{"formula": "InGaZnO4 in the amorphous phase", "case": "Zn atom (bonded to 4 O at 1.94 to 1.99 Å), non-defective cell, melt-quench realization 6", "xc": "DFT (r2SCAN)", "remark": "such values missed their lab check; a learned potential made the glass", "C_Q(⁶⁷Zn) [MHz]": -13.8, "asymmetry parameter η of the electric field gradient tensor": 0.31}